Hf4SnC2Se (P-6m2)
functional: HSE
theoretical VBM–CBM gap: 0.00 eV

monoclinic Y4Bi2AsTe (P2/m)
functional: HSE
theoretical VBM–CBM gap: 0.00 eV

hexagonal Sr3RhN3 (P63/m), (0001) surface, film thickness 10.5 Å
functional: GGA-PBEsol
theoretical VBM–CBM gap: 0.00 eV

orthorhombic TiPSe (Immm), (100) surface, film thickness 10.0 Å
functional: HSE
theoretical VBM–CBM gap: 0.00 eV

tetragonal RuNi4Al5 (P4/mmm)
functional: GAM
theoretical VBM–CBM gap: 0.00 eV

trigonal La2PdAl6 (P-3m1), (10-10) surface, film thickness 5.2 Å
functional: HSE
theoretical VBM–CBM gap: 0.00 eV

trigonal Rb2MgFeH6 (P-3m1), (11-20) surface, film thickness 9.0 Å
functional: HSE
theoretical VBM–CBM gap: 2.04 eV

orthorhombic HfTi2N (Cmmm), (100) surface, film thickness 11.4 Å
functional: mBEEF
theoretical VBM–CBM gap: 0.00 eV

tetragonal Mg2Zn3S5 (I-4m2), (100) surface, film thickness 3.9 Å
functional: r2SCAN+D3(BJ)
theoretical VBM–CBM gap: 3.52 eV

tetragonal PbTiO3 (P4mm)
functional: GW (G0W0 from HSE06)
theoretical VBM–CBM gap: 3.83 eV

Cs4RuO4 (I4/m), (001) surface, 11.8 Å film
functional: r²SCAN
remark: not the ground state
theoretical VBM–CBM gap: 0.72 eV

rhombohedral RhPtCu2 (R3m)
functional: r2SCAN+SOC
theoretical VBM–CBM gap: 0.00 eV

monoclinic YClBr2 (C2/m), two-dimensional structure, 3-layer
functional: LDA
theoretical VBM–CBM gap: 3.73 eV

tetragonal Na2SrCoO4 (I-4)
functional: HISS
theoretical VBM–CBM gap: 2.95 eV

ZrAgZn2 (Fm-3m), (110) surface, 4.5 Å film
functional: HSE
theoretical VBM–CBM gap: 0.00 eV

tetragonal NbCuAl (I4mm), (100) surface, film thickness 4.3 Å
functional: HISS
theoretical VBM–CBM gap: 0.00 eV

rhombohedral CaZnAsH (R-3m), (11-20) surface, film thickness 4.1 Å
functional: HSE
theoretical VBM–CBM gap: 2.70 eV

CsBr3 (R-3m)
functional: HSE
theoretical VBM–CBM gap: 3.31 eV

ZrTiSi (I4/mmm), (001) surface, 14.7 Å film
functional: HSE
theoretical VBM–CBM gap: 0.00 eV

tetragonal MgAgCu2 (I4/mmm)
functional: HSE
theoretical VBM–CBM gap: 0.00 eV

Mg2CuNiGe2, (010)-oriented slab, thickness ≈ 12 Å, indexed as {001} in the underlying tetragonal cell, Cd substituted for the outermost Mg
functional: HSE
theoretical VBM–CBM gap: 0.00 eV

rhombohedral CoRh2SeS3 (R-3m)
functional: HSE03
theoretical VBM–CBM gap: 0.00 eV

orthorhombic Ca3Mg5C16 (Fmmm)
functional: r²SCAN
theoretical VBM–CBM gap: 2.27 eV

PtAg2, (10-11)-oriented slab, slab thickness ca. 11 Å, Miller indices {511} in the underlying cubic lattice, Au substitution at the outermost Ag positions
functional: GGA-PBEsol
theoretical VBM–CBM gap: 0.00 eV

orthorhombic Au3CuIn (Pmmn)
functional: GGA-PBEsol
theoretical VBM–CBM gap: 0.00 eV

trigonal Cu3Al (P3m1), (11-20) surface, film thickness 4.0 Å
functional: HISS
theoretical VBM–CBM gap: 0.00 eV

Y2InP (R-3m), (11-20) surface, 7.7 Å film
functional: r2SCAN+SOC
theoretical VBM–CBM gap: 0.00 eV

monoclinic TaMo2Si6 (C2/m)
functional: HSE
theoretical VBM–CBM gap: 0.00 eV

BaYAgSe3 (Cmcm), (110) surface, 4.0 Å film
functional: HSE12s
theoretical VBM–CBM gap: 1.93 eV

cubic CoGe2 (Fm-3m)
functional: SOGGA11
theoretical VBM–CBM gap: 0.00 eV
experimental value: CoGe2 (phase not stated): band gap 0 eV (metallic, no gap)

hexagonal HfRhGe (P-62m), (10-10) surface, film thickness 5.7 Å
functional: r2SCAN+SOC
theoretical VBM–CBM gap: 0.00 eV

hexagonal Y6MnSn2 (P-62m), (10-10) surface, film thickness 20.9 Å
functional: HISS
theoretical VBM–CBM gap: 0.00 eV